DFT results

Crystal; Symmetry; Functional; Average volume per atom [Å3/atom]
BiIrS; P213; r2SCAN; 19.7
TiMnP; Pnma; PBE; 12.8